When S at the O position in B4 ZnO (charge 0, atom: Zn with 3 O at 1.96 to 1.97 Å and 1 S at 2.24 Å, 2.2 Å from the defect) is calculated with DFT (r2SCAN), the ground-state Bader charge of Zn is 1.19 e and the Bader charge difference Δq of Zn (defective minus pristine crystal) is -0.08 e.